crystal  space group  case  functional  remark  295 K resistivity of a square nanowire, 5 nm × 5 nm cross-section [μΩ·cm]  295 K resistivity of a square nanowire, 10 nm × 10 nm cross-section [μΩ·cm]  295 K resistivity of a square nanowire, 20 nm × 20 nm cross-section [μΩ·cm]
Lu2Au2In  P4/mbm  (110) top surface, current along [001], single crystal with fully diffuse surfaces  RPBE + a Boltzmann size-effect model  not checked against measurements; its bulk resistivity comes from a calculation that missed its lab check; the phonons aren't converged; the lattice has imaginary phonons at 295 K in one or more functionals  29.6  26.4  24.8